Calculations on Ga<sub>2</sub>S<sub>2</sub>Se (Imm2) with PET-MAD-S 1.6 (machine-learned potential) yield a lowest ω<sub>opt</sub>(Γ) (< 0 if imaginary) of 56.22 1/cm. Calculations on quartz (silicon(IV) oxide) (P3<sub>2</sub>21) (pressure: 16 GPa) with GLLB-SC yield a calculated E<sub>g</sub> of 10.50 eV. When SiO2 (α-quartz, P3121) at ambient pressure is measured, the band gap is 8.9 eV. With MS2, we obtain for LaY (P3m1) (remark: doubtful) an average Fermi velocity of 2.230 10⁵ m/s. With DFT-PBEsol, we obtain for Al8P3As5 (Pm) (-2.4% uniaxial strain along [001]) (remark: doubtful) an average electronic part of the relative permittivity of 9.034 and a static refractive index n(0) averaged over directions of 3.006. Calculations on Ti<sub>2</sub>HfCN<sub>2</sub> (Immm) (-0.8% equibiaxial strain in (100)) with PET-OMat-S (machine-learned potential) yield a strain energy E<sub>s</sub> of 2.200 meV per atom and a mean in-plane stress (negative in compression) of -4.136 GPa. With Buckingham (force field), we obtain for titanium(IV) oxide (TiO<sub>2</sub>) (P3<sub>2</sub>21) (-0.8% equibiaxial strain in (0001)) (remark: without LO-TO splitting) a highest optical phonon frequency at Γ of 927 1/cm. Experiment gives unstrained TiO2 (rutile, P42/mnm) a highest zone-centre phonon of 826 cm⁻¹ (Raman-active B2g mode). Calculations on TiMoRu<sub>2</sub> (P4/mmm) with DFT (LDA) yield an average DOS within approximately ±0.2 eV of the Fermi level of 0.754 states/eV per atom and an average Fermi velocity of 4.371 10⁵ m/s. Calculations on Co<sub>5</sub>O<sub>8</sub> (F-43m) with DFT-r2SCAN yield a calculated E<sub>g</sub> of 0.00 eV. Calculations on cubic perovskite strontium tin oxide with DFT-r2SCAN yield a ρ of 6.311 g/cm^3, a mean NN distance of 2.198 Å, an a-axis lattice constant of 4.060 Å and an average distance from the Sr site to its 12 nearest neighbors of 2.871 Å. In experiments on SrSnO3 (orthorhombic, Pnma), the density is 6.56 g/cm³ (powder, X-ray density). With DFT-PBEsol, we obtain for HfZrVN<sub>3</sub> (Imm2) (-2% equibiaxial strain in (001)) an a-axis lattice constant of 3.054 Å, a b of 4.344 Å, a lattice parameter c of 9.466 Å, a ρ of 9.591 g/cm^3, a mean NN distance of 2.152 Å and a shortest bond length from N to its first coordination sphere of 2.136 Å. With DFT-PBEsol, we obtain for Ba<sub>2</sub>LaTaO<sub>6</sub> (R-3) (+2% equibiaxial strain in (0001)) a strain energy E<sub>s</sub> of 8.845 meV per atom and a mean in-plane stress (negative in compression) of 4.548 GPa. Calculations on GaAlNAs (P3m1) (+2% biaxial strain in the (0001) plane) with DFT-PBEsol yield a lowest ω<sub>opt</sub>(Γ) (< 0 if imaginary) of 82.60 1/cm.